Calculated properties

r²SCAN-D4/SMD//B3LYP-D4 predicts that Si–N bond cleavage in the silicon nitride cluster model Si(NHSiH3)2(OH)-NHSiH3 by HF with H3PO4 in aqueous solution (with 3 extra water molecules treated explicitly, 1 mol L⁻¹ preassembled etchant, via an associative pathway) (remark: this method missed its lab check) has a Gibbs free energy of the second intermediate (adduct) relative to the separated reactants at 25 °C of 4.2 kJ/mol.